Calculated properties

germanium disulfide (I-43m), (110) facet / r²SCAN+rVV10 / surface energy γ 0.37 J/m²
Cd21NiSe22 (P-1), (001) facet, no spin / r²SCAN (remark: perhaps lowered by a distortion) / surface energy γ 0.36 J/m²
Hf4Ir2Pd2Sn2SbAs (C2), (010) facet / r²SCAN (remark: may be polar) / surface energy γ 1.86 J/m²
Ba2Y3Ge4 (Pnma), (101) facet / r²SCAN / surface energy γ 0.75 J/m²
bcc vanadium, (100) facet / r²SCAN / surface energy γ 2.59 J/m²; vs measured: V (bcc, Im-3m): mean surface energy = 2.5 J/m²
Mg16Se13S3 (P63/mmc), (11-21) facet / r²SCAN / surface energy γ 0.62 J/m²
Cu11As (P-3m1), (0001) facet / r²SCAN / surface energy γ 1.15 J/m²
NaMg2GaTe4 (Pmn21), (010) facet / r²SCAN+rVV10 / surface energy γ 0.35 J/m²
Cs3ZnBr5 (I4/mcm), (112) facet / r²SCAN / surface energy γ 0.17 J/m²
PdPtSb2Se2 (Pca21), (010) facet / r²SCAN+rVV10 / surface energy γ 0.54 J/m²
CrMnSi2 (P21), (110) surface / r²SCAN+rVV10 / surface energy γ 2.30 J/m²
Ti3Fe9Al4 (P4/mmm), (201) facet / r²SCAN / surface energy γ 2.20 J/m²